Simulation summary

LAK on r2SCAN geometries run on amorphous InGaZnO4 of low density (5.24 g/cm³), O atom (bonded to 2 Ga and 1 Zn; 3.79 Å from the defect) at an O vacancy holding two H (charge +2; as one H on metal and a hydroxyl; the missing O was bonded to 2 In and 2 Zn; nearest metals In at 2.0 Å, In at 2.2 Å, Zn at 2.2 Å, Zn at 2.3 Å and Ga at 3.4 Å) (remark: such values missed their lab check; a learned potential made the glass) finished: ¹⁷O QCC (C_Q) = 4.35 MHz